Formula & Space group & System & Method & Remark & Electron effective mass [m_0] & expt. \\
\hline
aluminum arsenide & - & under biaxial strain of +1.6% in the (111) plane, other dimensions fixed & PBEsol & - & 0.32 & unstrained AlAs (F-43m): electron mass = 0.34 m_e (300 K, density-of-states, per valley) \\
fluorite ceria & - & -0.75% biaxial strain parallel to (001) & PBEsol & doubtful & 3.07 & - \\
w-BN & P63mc & at 7.5 GPa & r2SCAN & - & 0.40 & - \\
ordered Sc$_{0.5}$In$_{0.5}$N & R3m, No. 160 & - & r2SCAN & - & 0.22 & - \\